DFT results

tetragonal Zr4PtCu (I422), +1% biaxial strain in the (100) plane by WC -> N(E) within ~0.2 eV of E_F 1.133 states/eV per atom
monoclinic Pd7Sn3 (C2/m), +1% biaxial strain in the (001) plane by r2SCAN meta-GGA -> N(E) within ~0.2 eV of E_F 0.398 states/eV per atom, energy relative to the unstrained structure 1.633 meV per atom, average in-plane stress (tensile positive) 1.523 GPa